Calculated properties

At the r²SCAN+rVV10 level, titanium(IV) carbonate (Ti(CO₃)₂) [Pa-3] shows a theoretical smallest direct gap of 2.64 eV.

At the r²SCAN+rVV10 level, Ga₂GeSb [Cm] shows a cell volume per atom of 24.8 Å^3/atom.

According to r²SCAN+U, VIn₂MgLi₂O₆ [C2/m] has a maximum local magnetic moment of 2.26 μ_B, a μ_0M_s of 0.00 T and a lowest energy among non-FM spin configurations, referenced to FM of -1 meV per magnetic atom.

According to r2SCAN meta-GGA, CuBa₂N₂ [I4/mmm] (remark: the magnetic order is undecided) has a net magnetic moment μ of 0.20 μ_B/atom.